Computed values

According to r²SCAN, Mn substituting for Cu in Hf3Cu2Al7 (C2/m) (1 in 6) has a lattice constant a of 9.045 Å, a lattice constant b of 5.215 Å, a lattice constant c of 8.703 Å, a mean distance from the doped site to its 6 nearest neighbours of 2.450 Å and a change in volume per atom of -0.043 %.
At the PET-MAD-S 1.6 (machine-learned potential) level, monoclinic Mg₄CdHg₅Te₁₀ (C2) shows a bulk modulus of 38 GPa.